c-boron nitride, Cr in an interstitial position (Cr(i)) by r2SCAN with HSE06 band edges (remark: a lower state may be missing; less sure for a partly filled d or f shell; the host's gap may be too narrow) → transition level above valence band (+1/0) 3.04 eV, transition level below conduction band (+1/0) 2.75 eV